amorphous Al2O3 on amorphous In3GaZn2O8, added C atom (bonded to 2 O at 1.25 to 1.30 Å and 1 In at 2.17 Å; 0.4 Å into the amorphous Al2O3 from the interface) at C on O's site with added H (charge +5; 0.7 Å into the amorphous In3GaZn2O8 from the interface) in a stack
functional: HSE06 hybrid DFT
remark: one small model of the interface; includes a wider rearrangement of the stack; an unsure alignment; atoms move off their sites
ground-state IAO charge of C: 0.35 e

model 2 of SiO2 on polar 4H-SiC surfaces, C atom (bonded to 1 H at 1.09 Å, 1 C at 1.68 Å and 2 Si at 1.86 Å; 0.5 Å from the defect's centre; 0.1 Å into the amorphous SiO2 from the interface at the Si face (0001) of 4H-SiC) at a C dangling bond (backed by three Si, a C adatom over a second-layer C) with added H (charge +2; 0.5 Å into the amorphous SiO2 from the interface at the Si face (0001) of 4H-SiC) in a stack
functional: HSE06 hybrid DFT
remark: one small model of the interface; the defect has rebonded away from its first site
ground-state IAO charge of C: -0.62 e